Simulation summary

HISS run on In₅Pd₆Zn in C2/m finished: calculated band gap = 0.00 eV
HSE06 run on Mg₃PdZn in C2/m finished: calculated band gap = 0.00 eV